First-principles data

r2SCAN ΔSCF on r2SCAN+rVV10 geometries run on hydroxylated m-HfO2(-111) with terminal and bridging OH coverages of 2.3 and 2.3 nm⁻², O atom (bonded to C, and to Hf of the surface) of intact adsorbed acetic acid, coverage 0.76 per nm² (remark: its lab check passed, but had no case like this; at best metastable, as a reacted form is lower) finished: E_B(O 1s) (adsorbate-free surface E_vac = 0, calibrated to one experimental line) = 537.44 eV, O 1s core-level shift with respect to the substrate line = 2.24 eV, initial-state component of the O 1s binding energy shift with respect to the substrate line = 0.95 eV, final-state (screening) contribution to the O 1s binding energy shift from the substrate line = 1.29 eV
HSE06 ΔSCF on r2SCAN+rVV10 geometries run on clean amorphous InGaZnO4 surface, O atom (bonded to C) of intact adsorbed CO, coverage 0.86 per nm² (remark: its lab check passed, but had no case like this; one small patch, and a learned potential made the glass; a bond of the surface opens) finished: E_B(O 1s) (adsorbate-free surface E_vac = 0, calibrated to one experimental line) = 536.52 eV, O 1s core-level shift with respect to the substrate line = 0.47 eV
HSE06 ΔSCF on r2SCAN+rVV10 geometries run on bare hexagonal La2O3(0001), surface O atom (bonded to 3 La, and to Hf of the adsorbate; 0.5 Å above the adsorbate-free surface's top heavy atom) beside the adsorbed product of the step Hf(NMe2)4 → Hf(NMe2)3* + NMe2*, coverage 0.83 per nm² (remark: its lab check passed, but had no case like this; the product may have lower forms; a little less sure, as it converged slowly) finished: E_B(O 1s) (adsorbate-free surface E_vac = 0, calibrated to one experimental line) = 533.37 eV
PBEsol ΔSCF on r2SCAN+rVV10 geometries run on adsorbate-free Ru (0001) facet, O atom (bonded to Ru, and to 2 Ru of the surface; one of 2 alike) of intact adsorbed RuO4, coverage 0.99 per nm² (remark: its lab check passed, but had no case like this; partly dissociated, with a bond stretched by over 18%; at best metastable, as a reacted form is lower) finished: Fermi-referenced O 1s XPS binding energy calibrated to a single measured peak = 529.98 eV
PBEsol ΔSCF on HSE06 geometries run on HfO2/SiO2 on Si(001) (model 2), mean line of the regular O atoms inside the amorphous SiO2 on the channel's lower face in a stack (remark: one small model of the interface; includes this model's interface dipole) finished: O 1s core-level binding energy referenced to the Si VBM, calibrated against one measured line = 532.34 eV
RPBE ΔSCF on r2SCAN+rVV10 geometries run on bare W(110), O atom (bonded to H and C, and to W of the surface; donating an H bond to O) of intact adsorbed acetylacetone (enol), coverage 0.88 per nm² (remark: its lab check passed, but had no case like this) finished: Fermi-referenced O 1s XPS binding energy calibrated to a single measured peak = 532.81 eV
RPBE ΔSCF on r2SCAN+rVV10 geometries run on Ir(111)-(2×2)-O (θ = 1/4, fcc sites), O atom (in C4O4W; bonded to C; O-C 1.15 Å; one of 3 alike) of reacted W(CO)6 (split into C4O4W (on Ir and O) and 2 × CO (on Ir)), coverage 0.98 per nm² (remark: its lab check passed, but had no case like this; other products may be lower) finished: Fermi-referenced O 1s XPS binding energy calibrated to a single measured peak = 531.72 eV
r2SCAN ΔSCF on r2SCAN+rVV10 geometries run on surface-hydroxylated m-ZrO2(-111) (4.5 OH_br/nm²), surface O atom (bonded to H and Zr, and to Si of the adsorbate; donating an H bond to Cl; 0.4 Å above the adsorbate-free surface's top heavy atom) beside reacted Si(nPr)Cl3 (split into C3H7Cl2Si (on O and Zr) and Cl (on Zr)), coverage 0.75 per nm² (remark: its lab check passed, but had no case like this; other products may be lower) finished: E_B(O 1s) (adsorbate-free surface E_vac = 0, calibrated to one experimental line) = 537.14 eV, O 1s core-level shift with respect to the substrate line = 2.48 eV, initial-state component of the O 1s binding energy shift with respect to the substrate line = 1.38 eV, final-state (screening) contribution to the O 1s binding energy shift from the substrate line = 1.10 eV